polar orthorhombic (Pca21) Hf0.5Zr0.5O2 with Se on 6.25% of the anion sites, stress-free, one quasi-random Hf16Zr16O60Se4 cell; r2SCAN+rVV10; average effective coordination number of Se 4.1; average first-shell bond length of Se 2.662 Å